DFT results

reaction Mo(cyclo[CCHCHCHCH])(Cp)* → Mo(Cp)* + cyclo[CCHCHCHCH]* on Si-terminated tetragonal MoSi2(112)
functional: harmonic transition-state theory on rev-vdW-DF2
remark: this method missed its lab check on barriers
log10 of the forward rate constant in s⁻¹ (200 °C): 8.0
log10 of the forward rate constant in s⁻¹ (300 °C): 9.1
log10 of the forward rate constant in s⁻¹ (400 °C): 9.8
log10 of the backward rate constant in s⁻¹ (300 °C, per site at unit coverages): -0.1

dissociation step *CH2CH(O)CHCH → *CH2CHO + *C2H2 on the (110) facet of Mo
functional: harmonic transition-state theory on optB88-vdW//rev-vdW-DF2
remark: the same calculation in rev-vdW-DF2 missed its lab check on barriers; the barrier may be too low, as DFT didn't follow the whole path
log10 of the forward rate constant in s⁻¹ (200 °C): 9.6
log10 of the forward rate constant in s⁻¹ (300 °C): 10.3
log10 of the forward rate constant in s⁻¹ (400 °C): 10.7
log10 of the backward rate constant in s⁻¹ (300 °C, per site at unit coverages): 0.4

the reaction Al(N(CH3)2)(acac)* → Al(acac)* + N(CH3)2* on Al/Rh-terminated RhAl(110), acac: acetylacetonate
functional: harmonic transition-state theory on r2SCAN+rVV10//rev-vdW-DF2
remark: the same calculation in rev-vdW-DF2 missed its lab check on barriers
log10 of the forward rate constant in s⁻¹ (200 °C): 1.5
log10 of the forward rate constant in s⁻¹ (300 °C): 3.7
log10 of the forward rate constant in s⁻¹ (400 °C): 5.2
log10 of the backward rate constant in s⁻¹ (300 °C, per site at unit coverages): 7.5

SiH2OH* dissociation to SiHOH* + H* at the (0001) surface of ruthenium
functional: harmonic transition-state theory on optB88-vdW//rev-vdW-DF2
remark: the same calculation in rev-vdW-DF2 missed its lab check on barriers; a bond is so stretched that an adsorbate may be little more than its pieces
log10 of the forward rate constant in s⁻¹ (200 °C): 13.0
log10 of the forward rate constant in s⁻¹ (300 °C): 13.0
log10 of the forward rate constant in s⁻¹ (400 °C): 13.0
log10 of the backward rate constant in s⁻¹ (300 °C, per site at unit coverages): 10.2

the reaction HCOO* → CO2* + H* on Rh(111) precovered with 11.9 F per nm², 1.01 nm² cell
functional: harmonic transition-state theory on optB88-vdW//rev-vdW-DF2
remark: the same calculation in rev-vdW-DF2 missed its lab check on clean surfaces' barriers; the barrier may be too high, as the path starts above the reactants' lowest state; the saddle is mainly another motion than the bond's breaking
log10 of the forward rate constant in s⁻¹ (200 °C): 2.7
log10 of the forward rate constant in s⁻¹ (300 °C): 4.5
log10 of the forward rate constant in s⁻¹ (400 °C): 5.9
log10 of the backward rate constant in s⁻¹ (300 °C, per site at unit coverages): -1.7

formation of N(CH3)2* and H* from HN(CH3)2* on the Mo/N-terminated β-Mo2N(001) slab
functional: harmonic transition-state theory on r2SCAN+rVV10//rev-vdW-DF2
remark: the same calculation in rev-vdW-DF2 missed its lab check on barriers
log10 of the forward rate constant in s⁻¹ (200 °C): 4.1
log10 of the forward rate constant in s⁻¹ (300 °C): 5.7
log10 of the forward rate constant in s⁻¹ (400 °C): 6.8
log10 of the backward rate constant in s⁻¹ (300 °C, per site at unit coverages): 3.4
log10 of the reaction probability per collision from the gas (300 °C): 0.0

cleavage of SiH2CH2CHCH2* into CH2CHCH2* and SiH2* on IrSi(011) terminated by Si (axis convention b < a < c)
functional: harmonic transition-state theory on optB88-vdW//rev-vdW-DF2
remark: the same calculation in rev-vdW-DF2 missed its lab check on barriers
log10 of the forward rate constant in s⁻¹ (200 °C): 8.2
log10 of the forward rate constant in s⁻¹ (300 °C): 9.3
log10 of the forward rate constant in s⁻¹ (400 °C): 10.1
log10 of the backward rate constant in s⁻¹ (300 °C, per site at unit coverages): 7.3

surface reaction Ta(CH3)3Cl2* + H* → Ta(CH3)3Cl* + HCl* on the Si-terminated TaSi2(10-12) surface
functional: harmonic transition-state theory on r2SCAN+rVV10//rev-vdW-DF2
remark: the same calculation in rev-vdW-DF2 missed its lab check on barriers
log10 of the forward rate constant in s⁻¹ (200 °C, per site at unit coverages): -1.8
log10 of the forward rate constant in s⁻¹ (300 °C, per site at unit coverages): 0.9
log10 of the forward rate constant in s⁻¹ (400 °C, per site at unit coverages): 2.8
log10 of the backward rate constant in s⁻¹ (300 °C, per site at unit coverages): 9.4

the reaction Si(CH3)3(N(CH3)2)* → Si(CH3)2(N(CH3)2)* + CH3* on W(110)
functional: harmonic transition-state theory on RPBE//rev-vdW-DF2
remark: the reactant is unbound in this method, so this means little
log10 of the forward rate constant in s⁻¹ (200 °C): 2.4
log10 of the forward rate constant in s⁻¹ (300 °C): 4.0
log10 of the forward rate constant in s⁻¹ (400 °C): 5.1

elementary step SiH3SiH(ad) → SiH3(ad) + SiH(ad) on TiSi(210) terminated by Si atoms (axis order b < c < a)
functional: harmonic transition-state theory on RPBE//rev-vdW-DF2
log10 of the forward rate constant in s⁻¹ (200 °C): 7.4
log10 of the forward rate constant in s⁻¹ (300 °C): 8.3
log10 of the forward rate constant in s⁻¹ (400 °C): 9.0
log10 of the backward rate constant in s⁻¹ (300 °C, per site at unit coverages): 10.2

surface reaction SiHOCH(CH2N(CH3)2)(CH3)(ads) → SiOCH(CH2N(CH3)2)(CH3)(ads) + H(ads) on NiSi(111) (Ni/Si termination)
functional: harmonic transition-state theory on rev-vdW-DF2
remark: this method missed its lab check on barriers; the surface itself rearranges; the saddle has no imaginary mode on a rigid slab
log10 of the forward rate constant in s⁻¹ (200 °C): 10.8
log10 of the forward rate constant in s⁻¹ (300 °C): 11.1
log10 of the forward rate constant in s⁻¹ (400 °C): 11.4

loss of one I atom from adsorbed AlClI2 to the surface, forming AlClI* and I*, on Al-terminated CuAl2(001) (θ phase)
functional: harmonic transition-state theory on rev-vdW-DF2
remark: this method missed its lab check on barriers
log10 of the forward rate constant in s⁻¹ (200 °C): 10.9
log10 of the forward rate constant in s⁻¹ (300 °C): 11.2
log10 of the forward rate constant in s⁻¹ (400 °C): 11.5
log10 of the backward rate constant in s⁻¹ (300 °C, per site at unit coverages): 11.2
log10 of the reaction probability per collision from the gas (300 °C): 0.0

CH2CCH* dissociation to CH2CC* + H* at the (211) surface of iridium
functional: harmonic transition-state theory on RPBE//rev-vdW-DF2
log10 of the forward rate constant in s⁻¹ (200 °C): 10.0
log10 of the forward rate constant in s⁻¹ (300 °C): 10.6
log10 of the forward rate constant in s⁻¹ (400 °C): 11.0
log10 of the backward rate constant in s⁻¹ (300 °C, per site at unit coverages): 5.3

reaction between adsorbed H2O and one oxygen adatom giving 2 surface-bound OH species on the silicon-terminated (10-12) face of NbSi2
functional: harmonic transition-state theory on rev-vdW-DF2
remark: this method missed its lab check on barriers; the surface itself rearranges
log10 of the forward rate constant in s⁻¹ (200 °C, per site at unit coverages): 10.9
log10 of the forward rate constant in s⁻¹ (300 °C, per site at unit coverages): 10.9
log10 of the forward rate constant in s⁻¹ (400 °C, per site at unit coverages): 10.9

the reaction Al(acac)Cl2* → Al(acac)Cl* + Cl* on Al/Co-terminated CoAl(110), acac: acetylacetonate
functional: harmonic transition-state theory on RPBE//rev-vdW-DF2
remark: the saddle has no imaginary mode on a rigid slab; the reactant is unbound in this method, so this means little
log10 of the forward rate constant in s⁻¹ (200 °C): 8.6
log10 of the forward rate constant in s⁻¹ (300 °C): 9.3
log10 of the forward rate constant in s⁻¹ (400 °C): 9.7

reaction Ti(HN(CH3)2)(N(CH3)2)(NH)* → Ti(N(CH3)2)(NH)* + HN(CH3)2* on N/Ti-terminated TiN(100)
functional: harmonic transition-state theory on optB88-vdW//rev-vdW-DF2
remark: the same calculation in rev-vdW-DF2 missed its lab check on barriers
log10 of the forward rate constant in s⁻¹ (200 °C): 5.6
log10 of the forward rate constant in s⁻¹ (300 °C): 6.8
log10 of the forward rate constant in s⁻¹ (400 °C): 7.6
log10 of the backward rate constant in s⁻¹ (300 °C, per site at unit coverages): 8.1